When IrBa<sub>2</sub>O<sub>6</sub> (space group Fm-3m) is calculated with r2SCAN, the bulk modulus is 64 GPa.

When HfNbC2 (space group R-3m) is calculated with r2SCAN, the bulk modulus is 280 GPa.

When ZnInO<sub>5</sub>P (space group Pnnm) is calculated with r2SCAN+rVV10, the bulk modulus is 87 GPa.

When half-Heusler IrMnSb (space group F-43m) is calculated with r2SCAN, the bulk modulus is 138 GPa.

When Ti3TaC4 (space group C2/m) is calculated with r2SCAN, the bulk modulus is 281 GPa.

We ran r2SCAN on AgZr<sub>2</sub>H<sub>3</sub> (space group P-3m1) and found that its bulk modulus is 114 GPa.

We ran r2SCAN on Au<sub>3</sub>Pt<sub>5</sub>NiMg (space group C2/m) and found that its bulk modulus is 189 GPa.

When GaNi<sub>2</sub>KO<sub>6</sub> (space group P-31m) is calculated with r2SCAN+U, the bulk modulus is 69 GPa.